First-principles data

DFT-r2SCAN run on HfNbCr₄ (space group No. 216), -1.5% isotropic strain within the (110) plane finished: density = 9.508 g/cm^3, average nearest-neighbour interatomic distance = 2.574 Å, minimum first-shell coordination distance d_min of Hf = 2.853 Å, maximum distance from Hf to its first-shell neighbors = 3.034 Å, ε_⊥ (normal to the (110) plane) = 1.490 %